Computed values

Q: What does r²SCAN give for an interstitial lithium atom paired with strontium incorporated on the hafnium sublattice in baddeleyite-type hafnium dioxide (total magnetic moment 1 μB for q = 0 and 0 μB for q = -1, metastable configuration at q = -1) (remark: one charge is never the lowest (negative U))?
A: The mass-weighted lattice relaxation ΔQ between the 0 and -1 charge states is 4.58 amu^½ Å and the largest atomic displacement between the 0 and -1 charge states is 0.29 Å.

Q: What does HSE give for V_O near the interfaces of a ZrO2/SiO2 bilayer on Si(001) (within amorphous SiO2, 2.3 Å from interface 3 (second SiO2/ZrO2 boundary), 2 Si neighbours at the site) (remark: one site in one model; includes a wider rearrangement of the stack; not converged with the cell's size; this method missed its lab check; includes rebonding)?
A: The 1D configuration coordinate offset ΔQ, charge states +2/0 is 29.1 amu^½ Å.

Task: estimate the HSE result for Mg on In's site in bixbyite In2O3 (space group Ia-3) (on the In site with 6 O neighbours at a mean 2.19 Å, net spin 1 μB at charge 0 and 0 μB at charge -1, in a metastable form at charge -1) (remark: the same atoms are lower as another defect).
Answer: mass-weighted lattice relaxation ΔQ between the 0 and -1 charge states 2.65 amu^½ Å and largest atomic displacement between the 0 and -1 charge states 0.27 Å

Task: estimate the HISS result for gallium incorporated on the magnesium sublattice in rock-salt magnesia (spin-polarized, total moment 1 μB at charge state 0 and 0 μB at charge state -1) (remark: one charge is never the lowest (negative U)).
Answer: mass-weighted lattice relaxation ΔQ between the 0 and -1 charge states 1.50 amu^½ Å and largest atomic displacement between the 0 and -1 charge states 0.13 Å

Task: estimate the HISS result for technetium incorporated on the titanium sublattice in rutile titania (space group P42/mnm, #136) (spin-polarized, total moment 0 μB at charge state +3 and 1 μB at charge state +2) (remark: depends on the cell's size).
Answer: mass-weighted lattice relaxation ΔQ between the +3 and +2 charge states 1.48 amu^½ Å and largest atomic displacement between the +3 and +2 charge states 0.10 Å

Task: estimate the HSE06+D3(BJ) result for V_O near the a-Al2O3/1L-WSe2 interface (distance to interface 1 = 4.8 Å, in a-Al2O3, Al coordination number 3) (remark: one site in one model; includes a wider rearrangement of the stack; a lower structure may be missing; this method missed its lab check; includes rebonding).
Answer: 1D configuration coordinate offset ΔQ, charge states +2/0 18.5 amu^½ Å

Task: estimate the HISS result for an interstitial oxygen atom paired with a zinc substitutional in diamond cubic elemental silicon (spin-polarized, total moment 1 μB at charge state -1 and 0 μB at charge state -2) (remark: the pair isn't bound at some charges).
Answer: mass-weighted lattice relaxation ΔQ between the -1 and -2 charge states 3.93 amu^½ Å and largest atomic displacement between the -1 and -2 charge states 0.76 Å

Task: estimate the HSE result for interstitial W in zinc-blende GaAs (space group F-43m) (net spin 1 μB at charge +1 and 0 μB at charge 0).
Answer: mass-weighted lattice relaxation ΔQ between the +1 and 0 charge states 2.99 amu^½ Å and largest atomic displacement between the +1 and 0 charge states 0.16 Å

Q: What does HISS give for interstitial O next to interstitial O in β-Si3N4 (space group P63/m) (net spin 0 μB at charge -2 and 1 μB at charge -3, in a metastable form at charge -2) (remark: one charge is never the lowest (negative U); the pair isn't bound at some charges)?
A: The mass-weighted lattice relaxation ΔQ between the -2 and -3 charge states is 4.11 amu^½ Å and the largest atomic displacement between the -2 and -3 charge states is 0.53 Å.

Task: estimate the r²SCAN result for nitrogen incorporated on the oxygen sublattice in rhombohedral lanthanum aluminum oxide (space group R-3c, #167) (total magnetic moment 0 μB for q = +3 and 1 μB for q = +2, metastable configuration at q = +3) (remark: one charge is never the lowest (negative U); one charge would lose its carrier to a band).
Answer: mass-weighted lattice relaxation ΔQ between the +3 and +2 charge states 7.21 amu^½ Å and largest atomic displacement between the +3 and +2 charge states 1.13 Å

Q: What does DD-r2SCAN give for vanadium incorporated on the gallium sublattice in monoclinic gallia (Ga site with 4 O ligands, mean bond length 1.84 Å, net spin moment 0 μB when the charge is +2 and 1 μB when it is +1, metastable geometry at charge +1)?
A: The mass-weighted lattice relaxation ΔQ between the +2 and +1 charge states is 2.05 amu^½ Å and the largest atomic displacement between the +2 and +1 charge states is 0.16 Å.

Task: estimate the r²SCAN result for oxygen incorporated on the carbon sublattice paired with nitrogen incorporated on the carbon sublattice in 4H-carborundum (hk configuration on the C sublattice, M = 0 μB (q = +1) and 1 μB (q = 0), metastable geometry in the +1 charge state) (remark: one charge is never the lowest (negative U)).
Answer: mass-weighted lattice relaxation ΔQ between the +1 and 0 charge states 2.84 amu^½ Å and largest atomic displacement between the +1 and 0 charge states 0.56 Å

Task: estimate the HSE result for O_i point defect near the interface of a-Al2O3 on a-InGaZn4O7 (z = 0.1 Å into a-Al2O3 (z = 0 at interface 1), nearest bonded atoms 2 O at q = +2, 2 Al and 3 Zn at q = -2) (remark: one site in one model; a metastable level; the defect moves or rebonds away from this site; not converged with the cell's size; this method missed its lab check; includes rebonding).
Answer: 1D configuration coordinate offset ΔQ, charge states 0/-1 8.6 amu^½ Å

Q: What does DD-r2SCAN give for Sc on Al's site next to interstitial H in wurtzite AlN (space group P63mc) (net spin 0 μB at charge +1 and 1 μB at charge 0, in a metastable form at charge +1) (remark: one charge is never the lowest (negative U))?
A: The mass-weighted lattice relaxation ΔQ between the +1 and 0 charge states is 2.42 amu^½ Å and the largest atomic displacement between the +1 and 0 charge states is 1.01 Å.

Task: estimate the HSE result for an interstitial hydrogen atom paired with magnesium incorporated on the aluminum sublattice in corundum (aluminium oxide) (total magnetic moment 1 μB for q = +1 and 0 μB for q = 0, metastable configuration at q = +1) (remark: one charge is never the lowest (negative U)).
Answer: mass-weighted lattice relaxation ΔQ between the +1 and 0 charge states 1.86 amu^½ Å and largest atomic displacement between the +1 and 0 charge states 0.24 Å

Q: What does DD-r2SCAN give for rhenium incorporated on the zinc sublattice in B4 zinc(II) oxide (spin-polarized, total moment 1 μB at charge state +4 and 2 μB at charge state +3) (remark: an unsure charge correction)?
A: The mass-weighted lattice relaxation ΔQ between the +4 and +3 charge states is 3.07 amu^½ Å and the largest atomic displacement between the +4 and +3 charge states is 0.19 Å.